Calculated properties

ordered Sr0.5Ca0.5O (I4_1/amd, no. 141) by hybrid DFT (HSE06) -> calculated bandgap 4.97 eV
InAl2As2Bi (P3m1), on the lattice of InAl2As2Sb by QSGW -> calculated bandgap 0.89 eV
Cd2MgS3 (Imm2) by DFT-LDA -> calculated bandgap 1.50 eV
Hf2MoPt (Fm-3m, no. 225) by PBEsol+DMFT -> calculated bandgap 0.00 eV
CdI2-type SiS2 (P-3m1, no. 164), shear strain of +1.2% between the [11-20] and [0001] directions by DD-r2SCANH -> calculated bandgap 2.51 eV
Pb3ZnS4 (Amm2) by hybrid DFT (HSE06) -> calculated bandgap 1.19 eV
L12 FePd3 (Pm-3m), +1.5% biaxial strain in the (110) plane by DFT-LDA -> calculated bandgap 0.00 eV [lab value: unstrained FePd3 (Pm-3m): band gap = 0 eV (a metal, no gap)]
Mo3N (R-3c), on the lattice of Ti3N by PBEsol+DMFT -> calculated bandgap 0.00 eV
InGaAl2N4 (C2/m, no. 12), at 2.5 gigapascals by GW (G0W0 from HSE06) -> calculated bandgap 3.76 eV
W5Mo4 (I4/mmm, no. 139), at 5 gigapascals by hybrid DFT (HSE06) -> calculated bandgap 0.00 eV
Ta2V (I4/mmm, no. 139) by PBEsol+DMFT -> calculated bandgap 0.00 eV
Zr4CuGa (I422, no. 97) by hybrid DFT (HSE06) -> calculated bandgap 0.00 eV